Calculated properties

Within r²SCAN, interstitially incorporated Ag in amorphous Zr2Al2O7 (charge state +2, averaged over the lowest-energy site in each cell) (remark: this method missed its lab check; a learned potential made the glass) is found to have a shortest Ag–X distance (X = any atom) of 2.08 Å.
an extra silver atom in phosphosilicate glass with a 1:8 P-to-Si ratio (charge state 0, averaged over the lowest-energy site in each cell) was studied in r²SCAN (remark: this method missed its lab check; the glass is a bond-switching model), where its shortest Ag–X distance (X = any atom) equals 2.89 Å.